| Crystal | Symmetry | System | Theory | Remark | Result |
|---|---|---|---|---|---|
| AgMgBa | No. 139 | (1 0 0) surface, 7.1 Å film | DFT (LDA) | doubtful: it includes the strain energy of another functional's geometry | E_surf 0.66 J/m2 |
| Co7Hf4Ge6 | No. 229 | Pt replacing Ge, 1 in 12 | hybrid DFT (HSE06) | doubtful: it includes the strain energy of another functional's geometry | substitution energy E_sub 0.27 eV |
| W2ZrO8 | - | S replacing O (1-fold site) in a sheet, 1 in 24 | DFT-PBEsol | - | theoretical max. energy gap near EF 2.555 eV; theoretical energy separation between the highest filled and lowest empty states 2.555 eV |
| Pt7Co2 | No. 69 | - | r2SCAN+rVV10 | - | density of states N(E) averaged over approximately EF ± 0.2 eV 0.788 states/eV per atom; spin polarization near EF -27.47 %; highest spin magnetic moment among all atomic sites 2.310 Bohr magnetons |
| ScRbGeCl6 | No. 149 | (11-20) surface, 10.0 Å film | DFT-PBEsol | - | ionization energy 6.55 eV |
| Cd3O2S | No. 9 | As replacing S, 1 in 6 | DFT (r2SCAN) | - | net spin magnetization integrated over the cell 1 Bohr magnetons; highest spin magnetic moment among all atomic sites 0.385 Bohr magnetons |
| In4S5Br | - | two-dimensional crystal, far pair | MACE-MPA-0 (machine-learned potential) | - | energy of the pair relative to the two isolated defects 0.619 eV |
| Ni5PdSi3 | Amm2 | - | DFT-PBEsol | - | formation energy from the elements -0.59 eV atom⁻¹ |
| Rh3Ir | No. 139 | Mn replacing Rh (site 1 of 2), 1 in 24 | DFT-PBEsol | doubtful | substitution energy E_sub -0.42 eV |
| Cu5RuTi6 | No. 35 | - | PET-MAD-S 1.6 (machine-learned potential) | - | atomic volume 14.3 Å³/atom |
| Cd3Mg3S4Te2 | No. 156 | neutral Cd vacancy (next to 3 S and 1 Te), 48-atom cell, from the pure elements | MACE-MPA-0 (machine-learned potential) | - | E_form 2.12 eV |
| ZnSnCdO3 | No. 11 | (0 1 0) surface, 4.4 Å film | DFT-PBEsol | - | E_surf 0.57 J/m2 |
| SrFe2PAs | I4mm | - | hybrid DFT (HSE06) | - | density of states N(E) averaged over approximately EF ± 0.4 eV 0.299 states/eV per atom |
| NiCo2Fe5 | No. 139 | neutral Ni vacancy, 32-atom cell | PBEsol+DMFT | - | largest persistent d-electron local moment in the paramagnet 2.268 Bohr magnetons; largest instantaneous d-shell moment m_inst 2.608 Bohr magnetons |
| AlCuCoIr | - | (110) thin film, about 8 Å thick, with Ru for the outermost Al | DFT-PBEsol | - | work function Φ 5.19 eV |
| SrScSb | P4/nmm | neutral Sr vacancy, 24-atom cell, from the pure elements | DFT-PBEsol | - | E_form 1.75 eV |